Calculated properties

formula  symmetry  system  theory  shortest Si–Si distance [angstrom]  smallest separation between any silicon atom and its nearest cobalt neighbour [angstrom]  shortest Co–Co distance [angstrom]
Co2Si  Pnma  randomly placed Co atoms on Si sites, 3.1 per 100 lattice sites, or 9% of the Si sites, begun with parallel moments  DFT-PBEsol  2.99  2.25  2.29